Calculated properties

formula, space group, system, functional, remark, result
TiAl3-type Pd3In, I4/mmm, -2% biaxial strain in the (001) plane, PET-OMat-S (machine-learned potential), -, E_strain 4.155 meV atom⁻¹; mean in-plane stress σ∥ (positive = tensile) -2.170 GPa
triclinic Pd2Au8InSn intermetallic, P-1, -0.75% biaxial strain in the (001) plane, PBEsol, doubtful, E_strain 0.858 meV atom⁻¹
hexagonal Cs3Cl2Br, P-6m2, -0.8% uniaxial strain along [0001], PBEsol, -, E_strain 0.202 meV atom⁻¹; uniaxial stress σ (positive in tension) -0.168 GPa
h-BN, P63/mmc, -2.4% uniaxial strain along [1-100], GFN1-xTB (tight binding), -, E_strain 13.19 meV atom⁻¹; uniaxial stress σ (positive in tension) -19.24 GPa
orthorhombic barium zirconium titanium oxide Ba3ZrTi2O9, Amm2, "+1% biaxial strain in the (001) plane, other dimensions held", PET-OMat-S+D3(BJ) (machine-learned potential), -, E_strain 2.921 meV atom⁻¹; mean in-plane stress σ∥ (positive = tensile) 3.342 GPa
Sn2SeTe, -, "freestanding sheet, -2.4% biaxial strain in its plane", LDA, -, E_strain 13.85 meV atom⁻¹; average in-plane stress (tensile positive) -4.033 N/m
trigonal magnesium niobium oxide Mg3Nb6O11, P-3m1, -2.25% biaxial strain in the (0001) plane, r2SCAN, -, E_strain 15.29 meV atom⁻¹; mean in-plane stress σ∥ (positive = tensile) -9.057 GPa
B19 TiPd, Pmma, "-3.6% uniaxial strain along [100], other dimensions held", r2SCAN, doubtful, E_strain 17.16 meV atom⁻¹
tetragonal Ca2Ti2As2OCl2, I4/mmm, -0.75% biaxial strain in the (001) plane, PET-OMat-S (machine-learned potential), -, E_strain 1.322 meV atom⁻¹; mean in-plane stress σ∥ (positive = tensile) -1.475 GPa
B8 AlAs, -, +2% biaxial strain in the (0001) plane, GFN1-xTB (tight binding), doubtful: it relaxed to a cell whose proportions differ from the given one's by over 8%, E_strain 5.829 meV atom⁻¹; mean in-plane stress σ∥ (positive = tensile) 2.868 GPa
Ruddlesden-Popper Ba2ZrO4, -, "+3% uniaxial strain along [001], other dimensions held", LDA, -, E_strain 8.702 meV atom⁻¹; uniaxial stress σ (positive in tension) 5.619 GPa
CuInBr4, C2/m, +1.2% biaxial strain in the (100) plane, rev-vdW-DF2, -, E_strain 1.436 meV atom⁻¹; mean in-plane stress σ∥ (positive = tensile) 0.757 GPa
monoclinic tantalum molybdenum rhenium selenide TaMoReSe6, Cm, +0.75% shear strain between [001] and [010], r²SCAN+D3(BJ), -, E_strain 0.158 meV atom⁻¹; stress in shear 0.319 GPa
monoclinic Al7P6Sb, Cm, +1.5% uniaxial strain along [010], PET-OMat-S (machine-learned potential), -, E_strain 1.480 meV atom⁻¹; uniaxial stress σ (positive in tension) 1.474 GPa
SnHg3Se4, I-42m, -1% uniaxial strain along [100], MACE-MPA-0 (machine-learned potential), -, E_strain 0.084 meV atom⁻¹; uniaxial stress σ (positive in tension) -0.086 GPa
orthorhombic Al4CO4, Cmc2_1, +1.5% uniaxial strain along [001], PBEsol, -, E_strain 1.261 meV atom⁻¹; uniaxial stress σ (positive in tension) 2.274 GPa
gamma′-TiCo3, -, -0.75% uniaxial strain along [111], PET-OMat-S (machine-learned potential), -, E_strain 0.631 meV atom⁻¹; uniaxial stress σ (positive in tension) -2.383 GPa
Ba2OTe, P4/nmm, -2% biaxial strain in the (001) plane, MACE-MPA-0+D3(BJ) (machine-learned potential), -, E_strain 8.500 meV atom⁻¹; mean in-plane stress σ∥ (positive = tensile) -2.215 GPa
Mg6Pd2AlGa, Pmm2, +0.5% uniaxial strain along [010], r2SCAN, doubtful, E_strain 0.049 meV atom⁻¹
TiO2(B), -, +0.5% uniaxial strain along [100], GFN1-xTB (tight binding), -, E_strain 0.142 meV atom⁻¹; uniaxial stress σ (positive in tension) 0.849 GPa
tetragonal Pb4SbAsBr2, I-4m2, +4.5% biaxial strain in the (001) plane, WC, -, E_strain 38.44 meV atom⁻¹; mean in-plane stress σ∥ (positive = tensile) 3.819 GPa
trigonal WMo2S2Se2Te2, P3m1, -1% biaxial strain in the (0001) plane, rVV10, -, E_strain 2.947 meV atom⁻¹; mean in-plane stress σ∥ (positive = tensile) -1.996 GPa
wurtzite-stannite MgCu2SiSe4, -, +3% biaxial strain in the (010) plane, PBEsol, -, E_strain 12.48 meV atom⁻¹; mean in-plane stress σ∥ (positive = tensile) 3.112 GPa
gamma-Si3N4, Fd-3m, +1.5% biaxial strain in the (111) plane, MACE-MPA-0 (machine-learned potential), -, E_strain 10.12 meV atom⁻¹; mean in-plane stress σ∥ (positive = tensile) 12.37 GPa